DFT results

PBEsol gives W2RuPd2Si4 [P3m1] a lowest zone-center optical phonon frequency (negative if imaginary) of 51.55 cm⁻¹. MACE-MPA-0 (machine-learned potential) predicts that tetragonal HfNi8 [I4/mmm] has a lowest zone-center optical phonon frequency (negative if imaginary) of 108.9 cm⁻¹. MACE-MPA-0 (machine-learned potential) predicts that cubic CrCu3Te4 [P-43m] has a lowest zone-center optical phonon frequency (negative if imaginary) of 54.99 cm⁻¹. PET-MAD-S 1.6 (machine-learned potential) gives rhombohedral Ga2Al5P4As3 [R3m] a lowest zone-center optical phonon frequency (negative if imaginary) of 39.66 cm⁻¹. PET-MAD-S 1.6 (machine-learned potential) predicts that RaSr2Pb6As6 [P-31m] has a lowest zone-center optical phonon frequency (negative if imaginary) of 17.22 cm⁻¹. r2SCAN gives hexagonal lanthanum oxysulfide (+1.5% equibiaxial strain in (0001)) a lowest zone-center optical phonon frequency (negative if imaginary) of 101.9 cm⁻¹. PET-OMAD-S (machine-learned potential) gives trigonal VWSi2C4 [P3m1] a lowest zone-center optical phonon frequency (negative if imaginary) of 82.49 cm⁻¹. rev-vdW-DF2 predicts that monoclinic CoAsO4 [C2/m] has a lowest zone-center optical phonon frequency (negative if imaginary) of 221.0 cm⁻¹.